First-principles data

Crystal	Space group	Theory	Remark	Excess enthalpy over a mechanical mixture of Fd-3m NbCo2 and Fd-3m NbIr2 [meV/atom]
Nb4Co3Ir5	P2/m	hybrid DFT (HSE06)	doubtful: the cell and its end members may not have kept one structure	-341.8
Ir3CoNb2	C2/m	PET-OMat-S (machine-learned potential)	doubtful: the cell and its end members may not have kept one structure	-75.16